Simulation summary

Calculations on Zr5In3 in P63/mcm with r2SCAN yield a magnetization M of 0.0 μ_B/atom. With LDA, we obtain for Zr4Ni3Ir in #25 a magnetization M of 0.0 μ_B/atom. Calculations on V2Cu in Immm with r2SCAN yield a magnetization M of 0.0 μ_B/atom. With r2SCAN+rVV10, we obtain for Sr8Bi5As in #82 a magnetization M of 0.0 μ_B/atom. Calculations on ZrTiAl in P63/mmc with r2SCAN yield a magnetization M of 0.3 μ_B/atom. Calculations on cubic Na3SbSe4 with r2SCAN+rVV10 yield a magnetization M of 0.0 μ_B/atom. With r2SCAN+rVV10, we obtain for GeP4Se8 in #216 a magnetization M of 0.0 μ_B/atom. Calculations on NiGeSb in #14 with r2SCAN yield a magnetization M of 0.0 μ_B/atom. Calculations on Hf5Te4 in #87 with r2SCAN yield a magnetization M of 0.0 μ_B/atom. Calculations on Pd8OsSe15 in #146 with r2SCAN+rVV10 yield a magnetization M of 0.0 μ_B/atom. With r2SCAN+rVV10, we obtain for CaLa2WO7 in #14 a magnetization M of 0.0 μ_B/atom. With r2SCAN, we obtain for Ca2Mg2P3 in C2/m a magnetization M of 0.0 μ_B/atom. With r2SCAN, we obtain for BiIn17Al6O36 in #1 a magnetization M of 0.0 μ_B/atom. With r2SCAN+U, we obtain for Li12ZnFe3(HPO4)4(PO4)4 in #2 (remark: the magnetic order is undecided) a magnetization M of 0.1 μ_B/atom. With r2SCAN, we obtain for Zr2AlGe in #38 a magnetization M of 0.0 μ_B/atom. With r2SCAN, we obtain for Li17IrTa18O36 in #164 a magnetization M of 0.0 μ_B/atom. Calculations on Cd3Te2S in #9 with r2SCAN+rVV10 yield a magnetization M of 0.0 μ_B/atom. Calculations on RaB2O4 in Pbcn with r2SCAN yield a magnetization M of 0.0 μ_B/atom. Calculations on AlCl3 in #63 with r2SCAN yield a magnetization M of 0.0 μ_B/atom. Calculations on FeIn8V7O32 in #42 with r2SCAN (remark: the magnetic order is undecided) yield a magnetization M of 0.1 μ_B/atom. With r2SCANh, we obtain for HoNiBi in F-43m (remark: 4f moments left out) a magnetization M of 0.0 μ_B/atom. With r2SCAN+rVV10, we obtain for In2SiSe in #122 a magnetization M of 0.0 μ_B/atom. With r2SCAN, we obtain for TaZn2Ga in P4/mmm a magnetization M of 0.0 μ_B/atom. With r2SCAN, we obtain for V3Mn4Al in #47 a magnetization M of 0.5 μ_B/atom.